CoCu2Al2(110) (I4mm), 8.4 Å film by r2SCAN+rVV10 -> vacuum work function 4.73 eV
CaNiRuGe2(100) (I-4m2), 4.0 Å film by vdW-DF-C09 -> vacuum work function 4.09 eV
YP5 (P21/m), (001) surface, 10.3 Å film by HSE06 (remark: doubtful) -> vacuum work function 3.95 eV
CaCoSb2(101) (P4/nmm), 7.8 Å film by r2SCAN+rVV10 -> vacuum work function 4.53 eV
Mn2FePtNi2(110) (P4mm), 3.8 Å film by r2SCAN -> vacuum work function 4.49 eV
TaFeGe(010) (Pnma), 7.6 Å film by PBEsol -> vacuum work function 4.67 eV
HfNb2Ge(001) (Cmcm), 8.1 Å film by r2SCAN -> vacuum work function 4.17 eV
MgIrZn2 (I-4m2), (100) surface, 3.8 Å film by LDA -> vacuum work function 3.29 eV
Sc4RuPd3(110) (P4/mmm), 9.1 Å film by HSE06 -> vacuum work function 3.78 eV
Rh3Ni (Pm-3m), (111) surface, 10.7 Å film by LDA (remark: doubtful) -> vacuum work function 5.51 eV
MnAu3(100) (I4/mmm), 4.0 Å film by BEEF-vdW -> vacuum work function 5.08 eV
NiBiSe, (001)-oriented film, about 9 Å thick by LDA -> vacuum work function 4.50 eV